First-principles data

| formula | case | functional | remark | band position (harmonic approximation) [1/cm] |
|---|---|---|---|---|
| bare Cu(111) | band of the bend of CH bonded to two C (mixed with the skeletal bend at C bonded to two C and N; the 8th highest in wavenumber of 8 such; one mode per cell) at the reacting site after the step aniline → NHPh* + H* (aniline dissociates at a bond to H), 0.9 nm² cell | GGA-PBEsol | such values missed their lab check in r2SCAN+rVV10; the product may have lower forms | 719 |